Simulation summary

[HSE06] UMoN4 (P4/mmm): volume = 10.7 Å³ per atom
[PBEsol] AuAl8 (I4/mmm): volume = 16.1 Å³ per atom
[r2SCAN+D4] Rb3OI (P6_3/mmc): volume = 36.0 Å³ per atom
[SevenNet-0 (machine-learned potential)] Co4P4Te3Se (Pc): volume = 16.2 Å³ per atom